Computed values

compound & symmetry & system & method & remark & electron affinity [eV] \\
\hline
Cs2Tl3Cl5 & C2/m & (010) surface, 4.6 Å film & PBEsol & - & 1.2 \\
ZnSnSeTe & - & 2D form & HISS & doubtful & 4.5 \\
N$_{2}$S$_{3}$Cl$_{2}$ (thiodithiazyl dichloride) & - & 2D form & PBEsol & doubtful & 4.6 \\
tetragonal PbCsCl$_{2}$Br & No. 127 & (101) face, film thickness 9.4 Å & optB86b-vdW & - & 2.9 \\
RbBaBr3 & Pmmn & (100) surface, 4.9 Å film & r2SCAN & - & 1.9 \\
ScGe2Sb3Te8 & Cm & sheet, 1 layer & PBEsol & doubtful & 4.5 \\
tetragonal Cs$_{2}$SCl$_{4}$Br$_{2}$ & No. 139 & (101) face, film thickness 11.9 Å & WC & - & 3.8 \\
trigonal In$_{4}$P$_{3}$As & No. 156 & (11$\bar{2}$0) face, film thickness 10.5 Å & r2SCAN+D3(BJ)-ATM & - & 3.9 \\
rhombohedral Zn$_{3}$CdS$_{4}$ & No. 160 & (11$\bar{2}$0) face, film thickness 5.8 Å & PBEsol & - & 3.7 \\
K2NiF4 & I4/mmm & (001) surface, 13.0 Å film & sX-LDA & not the ground state & 0.7 \\
rhombohedral Zn$_{3}$Cd$_{2}$STe$_{4}$ & No. 160 & (11$\bar{2}$0) face, film thickness 4.3 Å & PBEsol & - & 3.2 \\
orthorhombic ZnMgSe$_{2}$ & No. 33 & (100) face, film thickness 10.6 Å & r2SCAN & - & 3.4 \\
orthorhombic ScTeI & No. 59 & 2D form, thickness of 3 layers & HSE06+D3 & - & 4.1 \\
rhombohedral Ag$_{2}$CaLi$_{2}$As$_{2}$ & No. 166 & (10$\bar{1}$1) face, film thickness 11.2 Å & r2SCAN & - & 3.2 \\
BaCaCdAs2 & Cmc21 & (100) surface, 4.4 Å film & HISS & - & 1.7 \\
trigonal KGeO$_{6}$I & No. 149 & (11$\bar{2}$0) face, film thickness 5.0 Å & HSE06 & - & 4.0 \\
orthorhombic AlInAsSb & No. 31 & (100) face, film thickness 19.5 Å & HSE06 & - & 3.7 \\
tetragonal BaHAt & No. 129 & (100) face, film thickness 11.8 Å & PBEsol & - & 1.7 \\
AgZn2AlSe4 & I-42m & (100) surface, 8.6 Å film & vdW-DF-cx & - & 4.4 \\
tetragonal InTl$_{4}$Br$_{5}$ & No. 87 & (110) face, film thickness 14.6 Å & vdW-DF2 & - & 3.1 \\
RbRuF6 & R-3m & (11-20) surface, 3.9 Å film & r2SCAN & - & 6.2 \\
rhombohedral Al$_{2}$NP & No. 160 & (11$\bar{2}$0) face, film thickness 6.9 Å & r2SCAN & - & 3.6 \\
monoclinic CaSr$_{2}$I$_{6}$ & No. 12 & 2D form, number of layers: 1 & rVV10 & - & 3.0 \\
monoclinic TlAuBr$_{4}$ & No. 12 & 2D form, thickness of 3 layers & HISS+SOC & - & 5.6 \\